Simulation summary

CuCmO2 in R-3m by r2SCAN+U -> shear modulus 28 GPa, Young's modulus 77 GPa
O2 Ti3 in R-3c, spin-orbit: if heavy by r2SCAN meta-GGA -> resistivity at 300 K of a square wire 8 nm wide in r2SCAN, with any correction for spin-orbit coupling 88.5 μΩ cm
Sc3HfN4 in I4/mmm by G₀W₀@r2SCAN (remark: a lower bound) -> lifetime of holes at 2 eV by G0W0 32.9 fs, inelastic mean free path of holes at 2 eV by G0W0 14.5 nm
CsK2Sb in Fm-3m by an optimally tuned hybrid (PBE-based, with a spin-orbit correction) -> calculated excess of the least direct gap over the band gap, by the optimally tuned hybrid 0.00 eV
Ca2Pd3Zn in R-3m, (11-23) surface by r2SCAN meta-GGA -> surface energy 1.07 J/m2
Ni3 O8 Pb2 in C2/m by r2SCAN+U -> density 7.29 g/cm³, energy above competing phases 170 meV/atom
Te1 Zr1 in P-6m2, (10-11) surface by r2SCAN meta-GGA -> surface energy 1.10 J/m2
C1 Si1 in Pnnm by QSGW with the vertex -> band gap by QSGW with the vertex 3.95 eV, least direct gap by QSGW with the vertex 4.45 eV [lab value: C1 Si1 (3C, F-43m): smallest direct gap = 6.0 eV (298 K); C1 Si1 (4H, P63mc): band gap = 3.27 eV (298 K)]